Calculated properties

| formula | space group | case | method | remark | surface energy per unit area [J/m^2] |
|---|---|---|---|---|---|
| rhombohedral Au6 Si1 Sr1(11-20) surface | R-3m, rhombohedral | film thickness 10.1 Å | r2SCAN | - | 0.92 |
| orthorhombic Mo2 Ta1 W1(010) surface | Imm2, orthorhombic | film thickness 9.0 Å | vdW-DF-cx | doubtful: it includes the strain energy of another functional's geometry | 3.46 |
| In5Cl3I2 | C2/m | (100) surface, 12.7 Å film | HSE06 | - | 0.00 |
| monoclinic Mg2 O7 V2(110) surface | C2/m, monoclinic | film thickness 10.1 Å | r2SCAN | - | 0.66 |
| orthorhombic Al1 La1 Mg1 Ni1(110) surface | Cmc2₁, orthorhombic | film thickness 7.9 Å | r2SCAN | - | 1.28 |
| CaTaNO2 | I4/mcm | (100) surface, 5.4 Å film | SOGGA | doubtful: it includes the strain energy of another functional's geometry | 1.20 |
| InGaS2 | P21/m | (010) surface, 7.3 Å film | r2SCAN+rVV10 | - | 0.38 |
| MnNi3 | R-3m | (0001) surface, 16.2 Å film | HSE06 | doubtful: it includes the strain energy of another functional's geometry | 1.65 |
| Mo2O3 | R-3c | (11-20) surface, 9.3 Å film | PET-OMAD-S (machine-learned potential) | - | 1.74 |
| monoclinic Co1 Ge4 Ir2(001) surface | C2/m, monoclinic | film thickness 11.1 Å | PBEsol | - | 1.51 |
| marcasite-type RuN₂(100) surface | - | film thickness 10.2 Å | HSE06 | doubtful: it includes the strain energy of another functional's geometry | 2.58 |
| tetragonal Al3 Ru2 Zn1(110) surface | P4/mmm, tetragonal | film thickness 8.8 Å | PBEsol | - | 1.81 |